Calculated properties

BaO8Cl2 (Fddd), P(O) (2-fold site), 1 out of 32
functional: DFT (PBEsol)
remark: doubtful: it relaxed to a cell whose proportions differ from the given one's by over 8%
net μ_spin per cell: 1 Bohr magnetons
largest local spin magnetic moment μ_spin: 0.347 Bohr magnetons